First-principles data

Task: estimate the rev-vdW-DF2 result for CHCCCH* dissociation to CHCCC* + H* at the (10-15) surface of ruthenium (remark: this method missed its lab check).
Answer: E_a from the adsorbed reactant 0.77 eV and transition-state energy referenced to the vapour-phase reactant -4.19 eV

Q: What does RPBE//rev-vdW-DF2 give for the reaction CH3NH* → CH3* + NH* on Mo(321)?
A: The E_a from the adsorbed reactant is 1.58 eV.